DFT results

| Crystal | Symmetry | System | Functional | Remark | Result |
|---|---|---|---|---|---|
| non-crystalline SiO2 with 4.1 surface OH groups per square nanometer | - | TiCl4 adsorbed on a full inhibitor layer of acetic acid (bound by AcOH + OH* → C2H3O2* + H2O; 3.4 per nm²), 1.45 nm² supercell | rev-vdW-DF2//r2SCAN+rVV10 | not checked against measurements; one patch of a glass that a learned potential made; the slab has a lower form | molecular adsorption energy (negative if bound) -0.66 eV |
| amorphous phase of InGaZnO4 (3 K/ps quench) | - | O atom (bonded to 2 In, 1 Ga and 1 Zn; 2.70 Å from the defect) at an O vacancy holding two H (charge 0; as two H on metals; the missing O was bonded to 1 In, 1 Ga and 1 Zn; nearest metals Zn at 2.1 Å, In at 2.1 Å, Zn at 2.7 Å, Ga at 3.0 Å and Ga at 3.1 Å) | DFT-r2SCAN | such values missed their lab check; a learned potential made the glass | ¹⁷O quadrupolar coupling constant C_Q 4.63 MHz; electric-field-gradient (EFG) asymmetry η 0.48 |
| Pca2_1 Hf0.5Zr0.5O2 (001) slab in vacuum (8 cation layers) | - | [001] polar axis, Hf and Zr on alternating atomic planes, coverage per 26 Å² of 1 OH⁻ (positive face) and 1 H⁺ (negative face) | r2SCAN+rVV10 | not checked against measurements; rough, as the bare film leaves this phase | H2O adsorption energy per pair of charges placed on the faces, relative to the clean slab (negative if exothermic) -1.809 eV |
| the gas-phase dissociative ionization e⁻ + AlF2Br → AlF2⁺ + Br + 2 e⁻ | - | - | PBE0-D3(BJ)//ωB97X-D3(BJ) | not checked against measurements | thermochemical reaction threshold ΔE(0 K) 12.97 eV |
| AlSc | #221 | Al-on-Sc antisite defect (Al_Sc) | r2SCAN + dilute-defect thermodynamics with r2SCAN vibrations | not checked against measurements | log10 ceq (per lattice site) at 400 °C, stoichiometric composition -6.4; log10 of the equilibrium defect concentration per lattice site at 400 °C with 0.2 at.% excess Al -2.7; log10 of the equilibrium defect concentration per lattice site at 400 °C with 0.2 at.% excess Sc -9.9 |
| gas-phase dissociation MoO2(OEt) → MoO(OEt) + O | - | - | CCSD(T)//ωB97X-D3(BJ) | not checked against measurements; some of this molecule's thresholds have a large triples correction | bond cleavage energy at 0 K 6.44 eV |
| elementary step Si2H6* → 2SiH3* on the Cu(111) surface | - | - | r2SCAN+rVV10//rev-vdW-DF2 | the same calculation in rev-vdW-DF2 missed its lab check; an adsorbate has partly split; it probably has a faster way to split | forward barrier Ea,fwd, referenced to the adsorbed reactant 0.10 eV |
| atomic Mo adlayer on Si-terminated tetragonal MoSi2(112) | - | surface cell area 1.24 nm² | rev-vdW-DF2 | not checked against measurements; the surface itself rearranges; at best metastable in rev-vdW-DF2; lies above a mixture of thinner and denser layers in rev-vdW-DF2; may be far too high, as forms that rebuild the surface were set aside | mean formation energy per adsorbate at 12.9 per nm², against Mo(s) 0.66 eV |